DFT results

formula; method; remark; calculated gap without tail states [eV]
a-AsSe (atomic ratio As:Se = 19:81); HSE06; a learned potential made the glass; 2.14
amorphous Ge37Se39.1Te23.9; HSE06; a learned potential made the glass; 1.61
a-AsTeSe (atomic ratio As:Te:Se = 23:40:37); HSE06; a learned potential made the glass; 1.60
amorphous As45Ga13Te42; HSE06; a learned potential made the glass; 1.49